Within DFT-PBEsol, B3N4Sc (No. 38) (Imm2-ordered) (remark: doubtful: a label or description may not fit the structure that was computed) is found to have an optical constant k at λ = 193 nm of 1.113. O2Sn (No. 40) was studied in DFT (r2SCAN) (remark: doubtful: two programs disagree under PBEsol), where its optical constant k at λ = 193 nm equals 0.307. Within DFT-PBEsol, AuCs5O2Se (No. 123) is found to have an optical constant k at λ = 193 nm of 0.841. Within DFT-PBEsol, Cd3HgSSe3 (No. 6) is found to have an optical constant k at λ = 193 nm of 2.088. CaMo2O8Pb (No. 82) was studied in BEEF-vdW, where its optical constant k at λ = 193 nm equals 1.140. Within DFT-PBEsol, C2CuK (No. 123) is found to have an optical constant k at λ = 193 nm of 0.427. Within DFT-PBEsol, Be4CdTe5 (No. 119) is found to have an optical constant k at λ = 193 nm of 2.653. KSrBi (P4/nmm) was studied in DFT (LDA), where its optical constant k at λ = 193 nm equals 0.964. Within DFT-PBEsol, CoFeSc4 (No. 123) (remark: doubtful) is found to have an optical constant k at λ = 193 nm of 1.891. GaHgIr2 (No. 131) was studied in LAK, where its optical constant k at λ = 193 nm equals 2.214. Ca2O4Ru (No. 64) (at a pressure of 8 GPa) was studied in DFT (r2SCAN) (remark: doubtful: two programs disagree under PBEsol), where its optical constant k at λ = 193 nm equals 1.017. Within DFT (r2SCAN), cubic perovskite KNbO3 (remark: doubtful: two programs disagree under PBEsol) is found to have an optical constant k at λ = 193 nm of 0.272. Within DFT (r2SCAN), CaMoO4 (P4/nbm) (remark: doubtful: two programs disagree under PBEsol) is found to have an optical constant k at λ = 193 nm of 0.663. PbS3Zr (No. 221) was studied in DFT-PBEsol, where its optical constant k at λ = 193 nm equals 1.382 and its ne − no equals 0.000. Within HSE06+BSE, BeO (No. 136) (+1% (100) biaxial strain) is found to have an optical constant k at λ = 193 nm of 0.000. Within DFT-PBEsol, ordered AlAs0.875Sb0.125 (No. 146) is found to have an optical constant k at λ = 193 nm of 2.591. AsSeCl (P21/m) was studied in rev-vdW-DF2, where its optical constant k at λ = 193 nm equals 1.687. Ba2HgMoO6 (No. 225) was studied in DFT (LDA), where its optical constant k at λ = 193 nm equals 0.973. Within DFT-PBEsol, CuMoO4 (No. 125) (remark: doubtful: two programs disagree under PBEsol) is found to have an optical constant k at λ = 193 nm of 1.481. F7K3Mg2 (No. 139) was studied in G0W0+BSE, where its optical constant k at λ = 193 nm equals 0.000. Within DFT-PBEsol, AgO3Ta (No. 12) (remark: doubtful: two programs disagree under PBEsol) is found to have an optical constant k at λ = 193 nm of 1.161. Al4As4InSb (No. 119) (at a pressure of 8 GPa) was studied in DFT (r2SCAN) (remark: doubtful), where its optical constant k at λ = 193 nm equals 2.826. Within MS-B86bl, PbRhO3 (P63/mmc) (on the lattice of BaRhO3) (remark: doubtful) is found to have an optical constant k at λ = 193 nm of 1.908. Mg3TeSe2 (Immm) was studied in DFT-PBEsol, where its optical constant k at λ = 193 nm equals 2.656.